According to PBEsol on HSE06 geometries, Bi on Si's site next to Te on Si's site in diamond cubic Si in Fd-3m (charge 0, spin 1/2, about C3v symmetry, nucleus: Si with 4 Si at 2.36 Å, 4.48 Å from the atom with the most spin, mean of 3 alike, the lower in isotropic coupling's size of 2 such) (remark: probably depends on the cell's size) has a spin-up minus spin-down electron count in the atom's Voronoi cell of 0.002 electrons.
According to spin-polarized r2SCAN+rVV10 on geometries relaxed without spin, the short-circuited TiN(111)/Pca2_1-ZrO2(001)/TiN(111) heterostructure with each electrode terminated by its Ti plane (8 cation planes thick, rock-salt TiN strained to fit the film, abrupt single-domain model, polarization counted from cubic fluorite, with 1/2 F added for each outermost cation at its top interface, polarized toward the top interface) (remark: the same calculation in HSE06 missed its lab check) has an electron injection barrier at the electrode from which the polarization points away of 0.85 eV, a conduction-band offset from the electrode Fermi level (P toward the interface) of 0.84 eV, a p-type Schottky barrier with polarisation pointing away from the interface of 3.58 eV and a hole Schottky barrier height with polarization pointing toward the interface of 3.60 eV.
At the r2SCAN+rVV10//rev-vdW-DF2 level, the reaction Si2H6* → 2 SiH3* on Si-terminated C54-TiSi2(111) precovered with 5.9 I per nm² (in-plane cell area 1.36 nm²) (remark: the same calculation in rev-vdW-DF2 missed its lab check on clean surfaces' barriers; the surface itself rearranges; the layer has a lower arrangement that the search missed; the saddle has no imaginary mode on a rigid slab; the layer rearranges into a higher form than its reference, and a lower one may exist) shows a reverse barrier height, E_b,rev, from products at infinite separation on the surface of 1.72 eV.
At the harmonic transition-state theory on r2SCAN+rVV10//rev-vdW-DF2 level, the reaction Mo((CH3)3CN)2(N(CH3)2)2* → Mo((CH3)3CN)(N(CH3)2)2* + (CH3)3CN* on Mo/Si-terminated tetragonal MoSi2(110) (remark: the same calculation in rev-vdW-DF2 missed its lab check on barriers) shows a log10 of the forward rate constant in s⁻¹ at 200 °C of 7.7, a log10 of the forward rate constant in s⁻¹ at 300 °C of 8.5, a log10 of the forward rate constant in s⁻¹ at 400 °C of 9.1, a log10 of the reverse rate coefficient in s⁻¹ per surface site at 300 °C, for unit coverages of the reacting species of -10.9 and a log10 of the reactive sticking coefficient at 300 °C of 0.0.